Crystal, Symmetry, System, Method, Remark, Result, experiment
LaSbRu₂O₆, R3, "nitrogen incorporated on the oxygen sublattice (next to 2 Ru), 16.7% N-doped", PBEsol, "doubtful: the average over energy may be far from the value at the Fermi level itself, and can even change the other way", density of states within about 0.4 eV of the Fermi level 0.388 states/eV per atom, -
CdSb, Pbca, "(010) surface, 12.4 Å film", SevenNet-l3i5 (machine-learned potential), -, surface energy 0.25 J/m2, -
Bi₄Sb₂Te₉, C2/m, -, PET-OMAD-S+D3(BJ) (machine-learned potential), -, shear modulus (Hill average) 19.79 GPa; Young's modulus (Hill average) 51.54 GPa, -
ScInGaN₃, P2₁/m, -, PET-OMAD-S (machine-learned potential), -, volume 11.1 Å³/atom, -
PtCu₄(001) slab, Immm, film 6.5 angstroms in thickness, PBEsol, -, density of states within about 0.2 eV of the Fermi level 0.455 states/eV per atom, -
Ru₅Rh₂, C2/m, -, PBEsol, without LO-TO splitting, highest zone-center phonon frequency 224 cm-1, -
Ag4CaCdN2I2, I4/mmm, -, PBEsol, -, computed band gap 0.00 eV, -
Ni, -, "neutral interstitial nickel, pure-element reservoirs, 27-atom supercell", SevenNet-0 (machine-learned potential), -, formation energy 4.74 eV, -
SnSb2Se2Te2, R3m, -, HSE06, doubtful: the gap is so narrow that the bands may be crossed or inverted, computed smallest direct gap 0.122 eV, -
α-Ti, P63/mmc, -, r2SCAN, -, lattice constant a 2.934 Å; lattice constant c 4.641 Å, "a = 2.95, c = 4.65 Å (α (hcp))"
Ti₂AlN₃, P1̄, "neutral vacancy on the aluminum sublattice, 36-atom simulation cell", r2SCAN, -, mean outward shift of the defect site's first shell of neighbours 0.149 Å; largest shift of a host atom 0.173 Å, -
ordered In₀.₇₅Ga₀.₂₅Te₀.₅Se₀.₅, Cm, "2D sheet, 2-layer stack", LDA, -, cleavage energy 0.15 J/m2, -